Simulation summary

r2SCAN predicts that monoclinic intermetallic Ta$_{3}$TiCu$_{6}$Ga$_{2}$ (Cm) has an average bond length from Ti to its 12 closest atoms of 2.716 Å and an average bond length from Ta to its 12 closest atoms of 2.724 Å.
r2SCAN gives orthorhombic intermetallic Ta$_{4}$TiPt$_{3}$ (Cmmm) an average bond length from Ti to its 12 closest atoms of 2.883 Å.
r2SCAN predicts that orthorhombic intermetallic Ti$_{3}$NbAl$_{6}$Pt$_{6}$ (Pmm2) has an average bond length from Ti to its 12 closest atoms of 2.788 Å.